DFT results

[WC] FeCoNi3 (space group Cm): net moment = 1.24 μB per atom
[N12] Cs3K2AuAs2 (space group R-3m) (remark: doubtful): hole mass (harmonic mean over directions) = 0.989 m_e
[r2SCAN] Sc2Zr3N4 (space group P-3m1), (10-10) surface, 5.6 Å film: work function = 3.50 eV
[HISS] alpha-Ti (space group P63/mmc), (10-11) surface, 11.0 Å film: work function = 3.68 eV [experimental value: Ti (P63/mmc): work function 4.1 eV (approximate value, photoelectric threshold)]
[r2SCAN] SrMg2Y (space group P4/mmm), (110) surface, 8.4 Å film: mean distance to the nearest neighbour = 3.296 Å, distance between the film's outermost nuclei = 6.362 Å, shortest distance between two atoms = 3.177 Å
[HSE06+D3] MoSSe (space group Pnnm), two-dimensional crystal, 1L: calculated smallest direct gap = 2.167 eV
[rVV10] Y2CI2 (space group P-3m1), v_Y (q = 0) center, 45-atom host supercell (remark: doubtful: the moment doesn't fit the electron count, so bands are partly filled on this k-mesh): calculated widest gap near the Fermi level = 0.434 eV, calculated gap between filled and empty levels = 0.000 eV
[PBEsol] Mg25Sn2Te27 (space group Cm), close pair: calculated widest gap near the Fermi level = 1.137 eV, calculated gap between filled and empty levels = 1.137 eV